Computed values

formula, space group, case, theory, density of states within about 0.2 eV of the Fermi energy [states/eV per atom]
Pt₃Bi₄Te₂, P31m, "(101̄0) surface plane, 18.3 Å film", HISS, 0.347
Sc₂HfIr₂, P3̄m1, -, HSE06, 0.485